DFT results

Crystal, Case, Method, Remark, Relative energy of the final state (zero: separated neutral dangling bond and H₂O gas molecule) [eV]
O3≡Si• dangling bond near the SiO₂/Si(110) interface, "4.3 Å into the amorphous SiO2 from interface 2, total charge 0, reaction: Si• + H2O → Si-OH + H", HSE06, one path at one site in one model; an end point may not be fully relaxed; not checked against measurements, -0.33
SiO₂/Si₀.₇₅Ge₀.₂₅(110) interface with the Si₀.₇₅Ge₀.₂₅ strained to Si, "Si dangling bond (backed by three Si, a centre of the Pb family) near the interface, 0.7 Å into the Si0.75Ge0.25 from interface 2, total charge 0, reaction: Si• + H2O → Si-OH + H", RPBE, "one path at one site in one model; the bonds that change differ from those named; the released atom ends up bonded, not free; the products have a lower arrangement; not checked against measurements", 1.13
"near-interface Ga dangling bond backed by three N, SiO₂ on GaN(11̄00)", "0.7 Å into the GaN from interface 2, total charge 0, reaction: Ga• + H2O → Ga-OH + H", r²SCAN, one path at one site in one model; not checked against measurements, 1.25
a Ge dangling bond (backed by two Ge and one O) near the interface of HfO2 on Ge(001), "0.4 Å into the Ge from interface 2, the lower (001) face of Ge against HfO2, total charge 0, reaction: Ge• + H2O → Ge-OH + H", r2SCAN+rVV10, "one path at one site in one model; the released atom ends up bonded, not free; may include a change elsewhere in the stack; not checked against measurements", 0.25